Relaxed structures from a DFT study of the etch step (*O)SiF3 + HF(g) + NH3(g) → *OH + NH3(g) + SiF4(g) (HF breaking the last Si-O back bond, with NH3 as the proton's relay; once the site has reacted with 2 HF) on amorphous SiO2 with 4.1 OH per nm²

They can include metastable forms and reference structures, such as a clean host or a free molecule. Learned potentials proposed many of the starting structures, and made any amorphous part.

A slab (F4H17NO59Si29), relaxed in r2SCAN+rVV10 with the first 34 atoms held:
110
Lattice="12.0481 0 0 -0.1842 12.0409 0 0 0 27.5" pbc="T T F"
H 6.495 8.504 6
H 1.397 2.37 6.221
H 5.891 4.253 6.189
H 11.44 11.547 6.235
O 0.269 11.591 6.618
O 0.771 2.226 6.933
O 8.161 3.645 7.092
H 10.633 4.226 7.212
Si 6.606 3.958 7.436
Si 6.571 8.685 7.449
Si 0.771 0.764 7.654
O 7.192 10.182 7.743
H 2.94 4.14 7.884
Si 9.444 3.98 8.027
O 5.941 2.668 8.148
O 7.549 7.546 8.092
O 5.076 8.57 8.086
O 2.237 0.405 8.21
O 6.488 5.182 8.481
O 9.145 0.083 8.704
O 11.695 0.874 8.784
O 9.067 5.368 8.81
O 3.884 10.753 8.875
O 9.703 2.679 8.951
Si 7.654 6.183 8.968
Si 7.948 10.878 9
Si 3.326 0.06 9.347
Si 10.2 1.178 9.301
Si 4.285 9.267 9.312
O 8.806 9.659 9.647
O 2.968 8.441 9.835
O 6.863 11.426 10.101
O 5.329 9.28 10.562
O 2.308 11.819 10.685
Si 2.988 4.286 9.342
O 2.9 5.874 9.528
O 4.455 1.174 9.652
Si 5.349 2.52 9.659
O 4.381 3.766 9.973
O 1.81 3.543 10.173
O 7.303 6.449 10.519
Si 2.887 7.038 10.614
O 6.505 2.598 10.796
O 10.305 1.054 10.904
Si 9.193 9.462 11.214
O 11.659 3.228 11.438
O 1.509 6.965 11.443
O 4.226 6.998 11.537
O 10.673 9.974 11.544
Si 1.21 3.284 11.658
O 9.053 7.919 11.687
Si 7.089 11.466 11.719
O 8.991 3.16 11.755
Si 10.398 2.344 11.894
Si 5.015 8.383 11.9
Si 7.564 2.418 12.007
Si 7.68 7.068 11.953
O 7.924 0.844 12.091
O 8.142 10.309 12.086
Si 1.988 0.247 12.15
O 1.833 1.881 12.235
H 10.801 6.752 12.243
O 6.457 7.993 12.511
O 0.377 11.624 12.469
O 1.478 4.586 12.636
O 11.32 6.002 12.568
Si 0.894 6.119 12.677
O 5.845 11.283 12.737
O 3.992 9.201 12.824
Si 11.312 10.56 12.914
O 7.98 5.948 13.06
O 2.826 11.631 13.224
O 10.701 1.871 13.397
O 7.048 2.8 13.491
O 11.888 9.246 13.676
O 10.23 11.321 13.849
Si 3.373 10.251 13.888
O 1.26 6.986 14.008
H 10.414 5.41 14.149
Si 5.943 11.286 14.399
Si 10.239 0.764 14.491
Si 8.399 6.151 14.621
Si 0.939 8.479 14.578
H 7.455 9.599 14.569
O 2.227 9.435 14.676
O 8.578 7.77 14.795
O 6.208 0.757 14.945
O 8.746 1.179 14.917
Si 7.309 1.937 14.869
O 9.785 5.33 14.887
O 7.218 10.464 14.927
O 4.542 10.658 14.912
O 7.245 5.57 15.601
H 8.883 8.098 15.65
O 11.241 0.771 15.763
H 7.08 3.895 15.891
O 7.194 2.943 16.117
O 0.377 8.278 16.078
H 11.265 1.544 16.328
H 7.366 5.922 16.525
H 9.998 4.438 16.843
F 10.053 8.675 17.049
Si 11.485 8.09 17.334
H 8.778 3.506 17.439
N 9.422 4.263 17.664
F 11.328 6.569 17.687
F 8.155 6.325 17.847
H 8.741 5.401 17.851
H 10.009 4.01 18.448
F 0.013 8.824 18.586

A slab (F4H17NO59Si29), relaxed in r2SCAN+rVV10 with the first 34 atoms held:
110
Lattice="12.0481 0 0 -0.1842 12.0409 0 0 0 27.5" pbc="T T F"
H 6.495 8.504 6
H 1.397 2.37 6.221
H 5.891 4.253 6.189
H 11.44 11.547 6.235
O 0.269 11.591 6.618
O 0.771 2.226 6.933
O 8.161 3.645 7.092
H 10.633 4.226 7.212
Si 6.606 3.958 7.436
Si 6.571 8.685 7.449
Si 0.771 0.764 7.654
O 7.192 10.182 7.743
H 2.94 4.14 7.884
Si 9.444 3.98 8.027
O 5.941 2.668 8.148
O 7.549 7.546 8.092
O 5.076 8.57 8.086
O 2.237 0.405 8.21
O 6.488 5.182 8.481
O 9.145 0.083 8.704
O 11.695 0.874 8.784
O 9.067 5.368 8.81
O 3.884 10.753 8.875
O 9.703 2.679 8.951
Si 7.654 6.183 8.968
Si 7.948 10.878 9
Si 3.326 0.06 9.347
Si 10.2 1.178 9.301
Si 4.285 9.267 9.312
O 8.806 9.659 9.647
O 2.968 8.441 9.835
O 6.863 11.426 10.101
O 5.329 9.28 10.562
O 2.308 11.819 10.685
Si 2.985 4.285 9.342
O 2.884 5.872 9.531
O 4.454 1.176 9.653
Si 5.347 2.524 9.657
O 4.382 3.771 9.971
O 1.814 3.53 10.171
O 7.317 6.444 10.522
Si 2.893 7.038 10.615
O 6.508 2.606 10.787
O 10.311 1.059 10.906
Si 9.186 9.464 11.215
O 11.675 3.221 11.449
O 1.526 6.979 11.46
O 4.241 6.99 11.522
O 10.663 9.996 11.532
O 8.999 3.168 11.745
Si 1.226 3.28 11.663
O 9.058 7.922 11.69
Si 7.087 11.475 11.713
Si 10.403 2.351 11.893
Si 5.028 8.373 11.897
Si 7.571 2.425 11.992
Si 7.694 7.053 11.963
O 7.934 0.851 12.064
O 8.141 10.32 12.093
Si 1.991 0.246 12.152
O 1.857 1.881 12.243
H 10.81 6.747 12.217
O 11.328 5.989 12.522
O 6.467 7.982 12.509
O 0.36 11.659 12.468
O 1.494 4.589 12.63
Si 0.897 6.115 12.674
O 5.844 11.313 12.736
O 4 9.185 12.825
Si 11.311 10.573 12.899
O 7.992 5.938 13.072
O 2.81 11.599 13.227
O 10.686 1.89 13.407
O 7.054 2.792 13.476
O -0.139 9.265 13.641
Si 3.368 10.22 13.891
O 10.22 11.319 13.852
O 1.232 6.976 14.017
H 10.44 5.441 14.104
Si 5.915 11.303 14.395
Si 10.232 0.781 14.484
Si 8.436 6.192 14.636
Si 0.918 8.472 14.574
O 2.227 9.404 14.688
H 8.03 10.642 14.689
O 8.686 1.05 14.849
Si 7.302 1.925 14.848
O 6.161 0.778 14.936
O 9.838 5.397 14.866
O 8.703 7.787 14.851
O 7.135 10.361 14.912
O 4.542 10.636 14.913
H 7.955 8.389 14.973
O 7.291 5.594 15.607
O 11.19 0.951 15.776
H 7.167 3.883 15.89
O 7.28 2.927 16.095
O 0.293 8.294 16.053
H 11.158 0.26 16.441
H 7.377 5.825 16.583
F 10.352 9.874 16.642
H 10.011 4.557 16.787
Si 11.218 8.646 17.12
H 9.061 3.383 17.42
F 10.302 7.415 17.407
N 9.542 4.251 17.638
H 8.596 5.169 17.951
F 7.78 5.876 18.052
H 10.236 4.08 18.355
F 11.884 9.07 18.471

A slab (H14O59Si28), relaxed in r2SCAN+rVV10 with the first 34 atoms held:
101
Lattice="12.0481 0 0 -0.1842 12.0409 0 0 0 27.5" pbc="T T F"
H 6.495 8.504 6
H 1.397 2.37 6.221
H 5.891 4.253 6.189
H 11.44 11.547 6.235
O 0.269 11.591 6.618
O 0.771 2.226 6.933
O 8.161 3.645 7.092
H 10.633 4.226 7.212
Si 6.606 3.958 7.436
Si 6.571 8.685 7.449
Si 0.771 0.764 7.654
O 7.192 10.182 7.743
H 2.94 4.14 7.884
Si 9.444 3.98 8.027
O 5.941 2.668 8.148
O 7.549 7.546 8.092
O 5.076 8.57 8.086
O 2.237 0.405 8.21
O 6.488 5.182 8.481
O 9.145 0.083 8.704
O 11.695 0.874 8.784
O 9.067 5.368 8.81
O 3.884 10.753 8.875
O 9.703 2.679 8.951
Si 7.654 6.183 8.968
Si 7.948 10.878 9
Si 3.326 0.06 9.347
Si 10.2 1.178 9.301
Si 4.285 9.267 9.312
O 8.806 9.659 9.647
O 2.968 8.441 9.835
O 6.863 11.426 10.101
O 5.329 9.28 10.562
O 2.308 11.819 10.685
Si 2.985 4.286 9.341
O 2.895 5.875 9.522
O 4.456 1.175 9.653
Si 5.347 2.524 9.659
O 4.38 3.77 9.972
O 1.811 3.538 10.172
O 7.313 6.451 10.52
Si 2.887 7.036 10.613
O 6.5 2.609 10.801
O 10.303 1.058 10.905
Si 9.193 9.473 11.217
O 11.669 3.223 11.445
O 1.516 6.96 11.447
O 4.235 6.991 11.524
O 10.669 9.996 11.546
O 8.991 3.169 11.743
Si 1.22 3.283 11.662
O 9.049 7.935 11.702
Si 7.085 11.476 11.711
Si 10.396 2.352 11.888
Si 5.016 8.377 11.896
Si 7.565 2.429 12.006
Si 7.685 7.066 11.957
O 7.92 0.853 12.078
O 8.148 10.331 12.093
Si 1.994 0.246 12.154
O 1.849 1.88 12.238
H 10.821 6.754 12.262
O 6.456 7.988 12.514
O 0.371 11.646 12.479
O 1.494 4.583 12.636
O 11.334 5.993 12.565
Si 0.906 6.116 12.688
O 5.838 11.294 12.724
O 3.986 9.187 12.821
Si 11.326 10.558 12.918
O 7.983 5.954 13.069
O 2.826 11.614 13.227
O 10.678 1.881 13.398
O 7.067 2.8 13.499
O -0.138 9.248 13.657
Si 3.357 10.224 13.891
O 10.242 11.312 13.879
O 1.28 6.979 14.012
H 10.413 5.421 14.174
Si 5.913 11.286 14.38
Si 10.239 0.776 14.49
Si 8.412 6.176 14.636
Si 0.918 8.455 14.608
O 2.215 9.425 14.688
H 8.03 10.645 14.691
O 6.172 0.755 14.921
O 8.699 1.063 14.865
Si 7.302 1.916 14.867
O 9.772 5.356 14.899
H 7.873 8.398 14.866
O 7.137 10.338 14.892
O 4.546 10.618 14.909
O 8.593 7.758 14.957
O 7.245 5.526 15.59
O 11.202 0.822 15.787
H 7.205 3.83 15.993
O 7.213 2.866 16.146
O 0.318 8.173 16.075
H 11.177 1.602 16.345
H 6.906 6.088 16.29
H -0.109 8.89 16.545

A slab (H14O59Si28), relaxed in r2SCAN+rVV10 with the first 34 atoms held:
101
Lattice="12.0481 0 0 -0.1842 12.0409 0 0 0 27.5" pbc="T T F"
H 6.495 8.504 6
H 1.397 2.37 6.221
H 5.891 4.253 6.189
H 11.44 11.547 6.235
O 0.269 11.591 6.618
O 0.771 2.226 6.933
O 8.161 3.645 7.092
H 10.633 4.226 7.212
Si 6.606 3.958 7.436
Si 6.571 8.685 7.449
Si 0.771 0.764 7.654
O 7.192 10.182 7.743
H 2.94 4.14 7.884
Si 9.444 3.98 8.027
O 5.941 2.668 8.148
O 7.549 7.546 8.092
O 5.076 8.57 8.086
O 2.237 0.405 8.21
O 6.488 5.182 8.481
O 9.145 0.083 8.704
O 11.695 0.874 8.784
O 9.067 5.368 8.81
O 3.884 10.753 8.875
O 9.703 2.679 8.951
Si 7.654 6.183 8.968
Si 7.948 10.878 9
Si 3.326 0.06 9.347
Si 10.2 1.178 9.301
Si 4.285 9.267 9.312
O 8.806 9.659 9.647
O 2.968 8.441 9.835
O 6.863 11.426 10.101
O 5.329 9.28 10.562
O 2.308 11.819 10.685
Si 2.985 4.286 9.341
O 2.894 5.875 9.521
O 4.456 1.175 9.653
Si 5.347 2.524 9.66
O 4.38 3.77 9.971
O 1.811 3.537 10.172
O 7.313 6.452 10.52
Si 2.887 7.036 10.612
O 6.5 2.609 10.801
O 10.303 1.057 10.905
Si 9.193 9.474 11.217
O 11.669 3.221 11.445
O 1.516 6.96 11.446
O 4.235 6.99 11.523
O 10.669 9.997 11.545
O 8.991 3.169 11.745
Si 1.221 3.282 11.662
O 9.05 7.935 11.702
Si 7.085 11.476 11.711
Si 10.396 2.352 11.889
Si 5.016 8.376 11.896
Si 7.564 2.429 12.007
Si 7.685 7.066 11.957
O 7.919 0.853 12.079
O 8.149 10.332 12.093
Si 1.995 0.246 12.154
O 1.851 1.88 12.239
H 10.821 6.753 12.262
O 6.456 7.988 12.514
O 0.372 11.647 12.48
O 1.494 4.582 12.635
O 11.334 5.992 12.566
Si 0.906 6.115 12.688
O 5.838 11.291 12.724
O 3.985 9.185 12.82
Si 11.326 10.559 12.918
O 7.984 5.955 13.069
O 2.827 11.614 13.227
O 10.678 1.88 13.398
O 7.066 2.8 13.499
O -0.137 9.247 13.655
Si 3.357 10.223 13.891
O 10.242 11.312 13.879
O 1.28 6.979 14.011
H 10.408 5.42 14.179
Si 5.913 11.283 14.38
Si 10.238 0.775 14.491
Si 8.406 6.176 14.639
Si 0.918 8.455 14.608
O 2.215 9.425 14.689
H 8.03 10.641 14.686
O 6.171 0.754 14.92
O 8.698 1.062 14.864
Si 7.3 1.915 14.868
O 9.767 5.358 14.905
H 7.862 8.399 14.865
O 7.138 10.335 14.889
O 4.548 10.614 14.909
O 8.58 7.757 14.962
O 7.244 5.516 15.592
O 11.199 0.821 15.789
H 7.204 3.827 15.999
O 7.21 2.862 16.148
O 0.316 8.172 16.074
H 6.843 6.096 16.243
H 11.171 1.599 16.35
H -0.108 8.89 16.546

A slab (F4H17NO59Si29), relaxed in r2SCAN+rVV10 with the first 34 atoms held:
110
Lattice="12.0481 0 0 -0.1842 12.0409 0 0 0 27.5" pbc="T T F"
H 6.495 8.504 6
H 1.397 2.37 6.221
H 5.891 4.253 6.189
H 11.44 11.547 6.235
O 0.269 11.591 6.618
O 0.771 2.226 6.933
O 8.161 3.645 7.092
H 10.633 4.226 7.212
Si 6.606 3.958 7.436
Si 6.571 8.685 7.449
Si 0.771 0.764 7.654
O 7.192 10.182 7.743
H 2.94 4.14 7.884
Si 9.444 3.98 8.027
O 5.941 2.668 8.148
O 7.549 7.546 8.092
O 5.076 8.57 8.086
O 2.237 0.405 8.21
O 6.488 5.182 8.481
O 9.145 0.083 8.704
O 11.695 0.874 8.784
O 9.067 5.368 8.81
O 3.884 10.753 8.875
O 9.703 2.679 8.951
Si 7.654 6.183 8.968
Si 7.948 10.878 9
Si 3.326 0.06 9.347
Si 10.2 1.178 9.301
Si 4.285 9.267 9.312
O 8.806 9.659 9.647
O 2.968 8.441 9.835
O 6.863 11.426 10.101
O 5.329 9.28 10.562
O 2.308 11.819 10.685
Si 2.968 4.28 9.342
O 2.855 5.866 9.538
O 4.455 1.177 9.655
Si 5.342 2.53 9.657
O 4.367 3.772 9.968
O 1.797 3.519 10.168
O 7.327 6.447 10.524
Si 2.904 7.038 10.615
O 6.496 2.635 10.794
O 10.295 1.052 10.905
Si 9.187 9.475 11.215
O 11.667 3.194 11.474
O 1.559 7.001 11.494
O 4.267 6.977 11.498
O 10.66 10.021 11.515
Si 1.219 3.266 11.664
O 9.067 7.932 11.695
Si 7.076 11.468 11.717
O 8.99 3.16 11.771
Si 10.388 2.326 11.913
Si 5.037 8.365 11.893
Si 7.551 2.43 12.002
Si 7.707 7.057 11.965
O 7.897 0.856 12.051
H 10.832 6.766 12.138
O 8.143 10.327 12.097
Si 1.996 0.243 12.151
O 1.876 1.88 12.249
O 11.333 5.995 12.442
O 0.359 11.672 12.441
O 6.474 7.979 12.511
O 1.487 4.584 12.622
Si 0.897 6.111 12.665
O 5.837 11.283 12.744
O 3.991 9.155 12.823
Si 11.326 10.577 12.881
O 8.015 5.941 13.071
O 2.794 11.568 13.228
O 10.665 1.854 13.422
O 7.026 2.783 13.493
O -0.113 9.239 13.563
H 10.493 5.502 13.937
Si 3.348 10.186 13.889
O 10.291 11.303 13.891
O 1.179 6.937 14.043
Si 5.884 11.287 14.406
Si 10.216 0.749 14.522
Si 8.495 6.166 14.631
Si 0.886 8.457 14.556
O 2.215 9.358 14.69
O 8.626 0.94 14.756
Si 7.291 1.87 14.832
O 9.961 5.443 14.754
O 6.1 0.774 14.926
O 8.712 7.758 14.881
O 4.515 10.606 14.914
H 7.983 10.727 14.91
H 7.968 8.366 14.987
O 7.095 10.355 14.96
O 7.496 5.561 15.725
H 7.364 4.594 15.811
O 11.017 0.918 15.896
O 0.196 8.325 16.014
O 7.373 2.868 16.09
H 10.537 4.885 16.33
F 10.114 9.8 16.509
H 10.497 1.399 16.587
H 8.139 2.661 16.713
Si 11.133 8.756 17.067
N 10.649 4.537 17.3
F 9.464 2.385 17.408
H 10.104 3.553 17.396
H 11.632 4.415 17.513
F 10.354 7.476 17.552
H 10.264 5.24 17.923
F 11.811 9.367 18.337

A slab (F3H13O59Si29), relaxed in r2SCAN+rVV10 with the first 34 atoms held:
104
Lattice="12.0481 0 0 -0.1842 12.0409 0 0 0 27.5" pbc="T T F"
H 6.495 8.504 6
H 1.397 2.37 6.221
H 5.891 4.253 6.189
H 11.44 11.547 6.235
O 0.269 11.591 6.618
O 0.771 2.226 6.933
O 8.161 3.645 7.092
H 10.633 4.226 7.212
Si 6.606 3.958 7.436
Si 6.571 8.685 7.449
Si 0.771 0.764 7.654
O 7.192 10.182 7.743
H 2.94 4.14 7.884
Si 9.444 3.98 8.027
O 5.941 2.668 8.148
O 7.549 7.546 8.092
O 5.076 8.57 8.086
O 2.237 0.405 8.21
O 6.488 5.182 8.481
O 9.145 0.083 8.704
O 11.695 0.874 8.784
O 9.067 5.368 8.81
O 3.884 10.753 8.875
O 9.703 2.679 8.951
Si 7.654 6.183 8.968
Si 7.948 10.878 9
Si 3.326 0.06 9.347
Si 10.2 1.178 9.301
Si 4.285 9.267 9.312
O 8.806 9.659 9.647
O 2.968 8.441 9.835
O 6.863 11.426 10.101
O 5.329 9.28 10.562
O 2.308 11.819 10.685
Si 2.979 4.285 9.342
O 2.868 5.871 9.533
O 4.454 1.177 9.654
Si 5.343 2.527 9.658
O 4.379 3.776 9.969
O 1.813 3.521 10.171
O 7.318 6.458 10.516
Si 2.896 7.038 10.618
O 6.491 2.606 10.808
O 10.288 1.05 10.906
Si 9.192 9.467 11.213
O 11.673 3.199 11.442
O 1.543 6.985 11.481
O 4.258 6.98 11.505
O 10.663 10.017 11.522
O 8.986 3.162 11.737
Si 1.224 3.273 11.662
O 9.065 7.93 11.693
Si 7.081 11.466 11.711
Si 10.391 2.345 11.886
Si 5.037 8.362 11.894
Si 7.561 2.429 12.005
Si 7.706 7.049 11.963
O 7.897 0.849 12.106
O 8.149 10.327 12.094
Si 1.991 0.242 12.154
O 1.869 1.88 12.248
H 10.785 6.742 12.241
O 11.32 5.966 12.461
O 6.476 7.975 12.51
O 0.348 11.683 12.464
O 1.48 4.584 12.628
Si 0.877 6.112 12.67
O 5.833 11.263 12.718
O 3.996 9.159 12.824
Si 11.306 10.589 12.893
O 8.024 5.905 13.028
O 2.797 11.571 13.227
O 10.658 1.89 13.402
O 7.073 2.806 13.508
O -0.14 9.278 13.619
Si 3.352 10.189 13.891
O 10.212 11.329 13.851
H 10.398 5.128 13.998
O 1.176 6.966 14.025
Si 5.915 11.238 14.372
Si 10.244 0.778 14.497
H 8.015 10.457 14.526
Si 8.505 6.034 14.605
Si 0.881 8.47 14.577
O 2.215 9.372 14.69
Si 7.294 1.882 14.835
O 9.803 5.074 14.76
O 8.895 7.606 14.838
O 6.175 0.723 14.899
O 8.718 1.107 14.926
O 7.137 10.315 14.899
O 4.533 10.609 14.909
H 8.219 8.176 15.221
O 7.339 5.643 15.636
O 11.244 0.809 15.763
H 7.163 4.705 15.806
O 0.228 8.322 16.043
O 7.106 2.922 16.069
H 11.336 1.624 16.26
F 10.091 9.713 16.463
H 7.143 2.587 16.967
Si 11.114 8.688 17.068
F 10.349 7.407 17.534
F 11.737 9.352 18.344

A slab (F4H17NO59Si29), relaxed in r2SCAN+rVV10 with the first 34 atoms held:
110
Lattice="12.0481 0 0 -0.1842 12.0409 0 0 0 27.5" pbc="T T F"
H 6.495 8.504 6
H 1.397 2.37 6.221
H 5.891 4.253 6.189
H 11.44 11.547 6.235
O 0.269 11.591 6.618
O 0.771 2.226 6.933
O 8.161 3.645 7.092
H 10.633 4.226 7.212
Si 6.606 3.958 7.436
Si 6.571 8.685 7.449
Si 0.771 0.764 7.654
O 7.192 10.182 7.743
H 2.94 4.14 7.884
Si 9.444 3.98 8.027
O 5.941 2.668 8.148
O 7.549 7.546 8.092
O 5.076 8.57 8.086
O 2.237 0.405 8.21
O 6.488 5.182 8.481
O 9.145 0.083 8.704
O 11.695 0.874 8.784
O 9.067 5.368 8.81
O 3.884 10.753 8.875
O 9.703 2.679 8.951
Si 7.654 6.183 8.968
Si 7.948 10.878 9
Si 3.326 0.06 9.347
Si 10.2 1.178 9.301
Si 4.285 9.267 9.312
O 8.806 9.659 9.647
O 2.968 8.441 9.835
O 6.863 11.426 10.101
O 5.329 9.28 10.562
O 2.308 11.819 10.685
Si 2.963 4.274 9.341
O 2.835 5.858 9.545
O 4.456 1.178 9.657
Si 5.343 2.531 9.658
O 4.36 3.768 9.971
O 1.786 3.493 10.15
O 7.323 6.425 10.528
Si 2.895 7.037 10.616
O 6.508 2.65 10.785
O 10.332 1.073 10.905
Si 9.178 9.472 11.22
O 11.671 3.26 11.522
O 1.555 6.988 11.505
O 4.259 6.976 11.496
O 10.649 10.025 11.523
Si 1.248 3.26 11.665
O 9.03 7.944 11.682
Si 7.082 11.483 11.715
O 9.01 3.174 11.778
Si 10.404 2.33 11.928
H 11.022 5.323 11.901
Si 5.034 8.36 11.891
O 7.922 0.872 12.024
Si 7.562 2.442 11.994
Si 7.705 7.054 11.965
O 8.141 10.341 12.1
Si 1.987 0.227 12.151
O 1.867 1.866 12.248
O 0.345 11.673 12.434
O 11.364 5.954 12.546
O 6.461 7.964 12.515
O 1.589 4.572 12.6
Si 0.936 6.079 12.686
O 5.838 11.325 12.741
O 3.997 9.16 12.821
Si 11.318 10.573 12.886
O 8.021 5.947 13.082
O 2.777 11.553 13.232
O 10.684 1.852 13.429
O 7.027 2.787 13.48
O -0.1 9.257 13.582
Si 3.348 10.179 13.893
O 10.288 11.305 13.899
H 10.514 5.688 14.038
O 1.162 6.926 14.054
Si 5.879 11.31 14.402
Si 10.217 0.749 14.529
Si 8.453 6.234 14.648
Si 0.886 8.454 14.563
O 8.626 0.955 14.742
O 2.232 9.332 14.697
Si 7.293 1.886 14.829
O 9.948 5.583 14.828
O 6.099 0.794 14.934
O 8.599 7.833 14.878
O 7.085 10.369 14.95
O 4.513 10.623 14.91
H 7.983 10.706 14.859
H 7.84 8.425 14.958
O 7.451 5.598 15.721
H 7.343 4.628 15.803
O 11.009 0.922 15.907
O 0.204 8.318 16.024
O 7.383 2.893 16.078
H 10.527 4.977 16.351
F 10.138 9.814 16.515
H 10.493 1.424 16.586
H 8.158 2.698 16.696
Si 11.149 8.765 17.079
N 10.708 4.569 17.289
F 9.48 2.433 17.385
H 10.147 3.601 17.378
H 11.702 4.403 17.404
F 10.359 7.494 17.57
H 10.404 5.243 17.984
F 11.837 9.376 18.344

A slab (F3H13O59Si29), relaxed in r2SCAN+rVV10 with the first 34 atoms held:
104
Lattice="12.0481 0 0 -0.1842 12.0409 0 0 0 27.5" pbc="T T F"
H 6.495 8.504 6
H 1.397 2.37 6.221
H 5.891 4.253 6.189
H 11.44 11.547 6.235
O 0.269 11.591 6.618
O 0.771 2.226 6.933
O 8.161 3.645 7.092
H 10.633 4.226 7.212
Si 6.606 3.958 7.436
Si 6.571 8.685 7.449
Si 0.771 0.764 7.654
O 7.192 10.182 7.743
H 2.94 4.14 7.884
Si 9.444 3.98 8.027
O 5.941 2.668 8.148
O 7.549 7.546 8.092
O 5.076 8.57 8.086
O 2.237 0.405 8.21
O 6.488 5.182 8.481
O 9.145 0.083 8.704
O 11.695 0.874 8.784
O 9.067 5.368 8.81
O 3.884 10.753 8.875
O 9.703 2.679 8.951
Si 7.654 6.183 8.968
Si 7.948 10.878 9
Si 3.326 0.06 9.347
Si 10.2 1.178 9.301
Si 4.285 9.267 9.312
O 8.806 9.659 9.647
O 2.968 8.441 9.835
O 6.863 11.426 10.101
O 5.329 9.28 10.562
O 2.308 11.819 10.685
Si 2.975 4.279 9.341
O 2.857 5.864 9.534
O 4.456 1.177 9.656
Si 5.345 2.528 9.659
O 4.372 3.77 9.973
O 1.802 3.503 10.155
O 7.313 6.434 10.519
Si 2.887 7.036 10.616
O 6.502 2.62 10.801
O 10.323 1.071 10.906
Si 9.187 9.462 11.216
O 11.676 3.263 11.491
O 1.532 6.967 11.478
O 4.245 6.979 11.506
O 10.657 10.016 11.525
O 9.005 3.174 11.744
Si 1.25 3.271 11.664
O 9.032 7.936 11.671
Si 7.088 11.475 11.71
Si 10.408 2.35 11.901
H 10.961 5.453 11.901
Si 5.033 8.359 11.893
Si 7.572 2.438 11.999
Si 7.704 7.046 11.963
O 7.919 0.86 12.082
O 8.15 10.337 12.097
Si 1.985 0.23 12.154
O 1.861 1.869 12.245
O 6.462 7.961 12.512
O 0.339 11.681 12.456
O 1.577 4.577 12.608
O 11.351 5.975 12.61
Si 0.924 6.089 12.695
O 5.837 11.293 12.719
O 3.997 9.165 12.823
Si 11.306 10.578 12.893
O 8.028 5.911 13.039
O 2.786 11.563 13.231
O 10.676 1.884 13.41
O 7.08 2.805 13.501
O -0.118 9.285 13.624
Si 3.353 10.185 13.896
O 10.218 11.324 13.856
O 1.195 6.958 14.037
H 10.453 5.409 14.178
Si 5.914 11.254 14.372
Si 10.251 0.77 14.503
H 8.018 10.474 14.549
Si 8.442 6.133 14.63
Si 0.888 8.465 14.581
O 2.229 9.358 14.704
Si 7.303 1.889 14.834
O 8.707 7.732 14.83
O 6.178 0.737 14.909
O 8.723 1.105 14.915
O 9.798 5.281 14.88
O 7.131 10.324 14.898
O 4.534 10.62 14.907
H 7.971 8.285 15.117
O 7.26 5.679 15.62
O 11.242 0.807 15.775
H 7.132 4.733 15.786
O 0.223 8.309 16.04
O 7.133 2.938 16.061
H 11.326 1.621 16.275
F 10.138 9.775 16.463
H 7.184 2.613 16.962
Si 11.116 8.706 17.065
F 10.305 7.447 17.51
F 11.757 9.333 18.349

A slab (F4H17NO59Si29), relaxed in r2SCAN+rVV10 with the first 34 atoms held:
110
Lattice="12.0481 0 0 -0.1842 12.0409 0 0 0 27.5" pbc="T T F"
H 6.495 8.504 6
H 1.397 2.37 6.221
H 5.891 4.253 6.189
H 11.44 11.547 6.235
O 0.269 11.591 6.618
O 0.771 2.226 6.933
O 8.161 3.645 7.092
H 10.633 4.226 7.212
Si 6.606 3.958 7.436
Si 6.571 8.685 7.449
Si 0.771 0.764 7.654
O 7.192 10.182 7.743
H 2.94 4.14 7.884
Si 9.444 3.98 8.027
O 5.941 2.668 8.148
O 7.549 7.546 8.092
O 5.076 8.57 8.086
O 2.237 0.405 8.21
O 6.488 5.182 8.481
O 9.145 0.083 8.704
O 11.695 0.874 8.784
O 9.067 5.368 8.81
O 3.884 10.753 8.875
O 9.703 2.679 8.951
Si 7.654 6.183 8.968
Si 7.948 10.878 9
Si 3.326 0.06 9.347
Si 10.2 1.178 9.301
Si 4.285 9.267 9.312
O 8.806 9.659 9.647
O 2.968 8.441 9.835
O 6.863 11.426 10.101
O 5.329 9.28 10.562
O 2.308 11.819 10.685
Si 2.963 4.278 9.344
O 2.846 5.865 9.536
O 4.455 1.178 9.654
Si 5.342 2.531 9.66
O 4.363 3.772 9.966
O 1.792 3.518 10.174
O 7.338 6.419 10.535
Si 2.91 7.035 10.614
O 6.489 2.64 10.806
O 10.293 1.054 10.905
Si 9.197 9.479 11.211
O 11.666 3.19 11.493
O 1.573 6.997 11.506
O 4.28 6.969 11.484
O 10.675 10.01 11.509
Si 1.22 3.262 11.673
O 9.065 7.935 11.671
Si 7.078 11.461 11.717
O 8.984 3.155 11.789
H 10.913 6.621 11.804
Si 10.383 2.32 11.925
Si 5.036 8.362 11.887
O 7.891 0.852 12.047
Si 7.544 2.425 12.016
Si 7.71 7.063 11.963
O 8.16 10.334 12.097
Si 1.997 0.238 12.154
O 1.882 1.876 12.254
O 0.355 11.677 12.436
O 11.337 6.046 12.452
O 6.479 7.993 12.493
O 1.495 4.578 12.632
Si 0.904 6.107 12.674
O 5.842 11.258 12.742
O 3.98 9.144 12.808
Si 11.342 10.562 12.878
O 8.038 6.018 13.132
O 2.787 11.55 13.23
O 10.657 1.831 13.43
O 7.02 2.756 13.515
O -0.077 9.235 13.553
H 10.503 6.73 13.876
Si 3.342 10.165 13.887
O 10.301 11.273 13.892
O 1.167 6.914 14.065
Si 5.883 11.243 14.402
Si 10.206 0.716 14.52
O 9.965 7.074 14.613
Si 0.889 8.444 14.573
O 8.613 0.887 14.74
Si 8.495 6.372 14.681
O 2.23 9.326 14.694
Si 7.283 1.819 14.841
O 6.093 0.726 14.931
O 4.511 10.574 14.909
H 7.982 10.593 14.879
O 7.074 10.282 14.95
H 7.301 8.247 15.205
O 7.443 7.32 15.442
O 8.689 4.995 15.501
H 8 4.315 15.677
O 10.99 0.907 15.903
O 0.228 8.356 16.041
O 7.371 2.791 16.12
F 9.845 9.374 16.293
H 10.138 4.703 16.466
H 10.42 1.279 16.625
H 11.622 3.933 16.647
H 8.09 2.522 16.776
Si 10.992 8.545 16.962
N 10.764 4.197 17.119
H 10.187 3.277 17.4
F 10.44 7.151 17.447
F 9.399 2.182 17.503
H 10.978 4.795 17.908
F 11.417 9.307 18.262
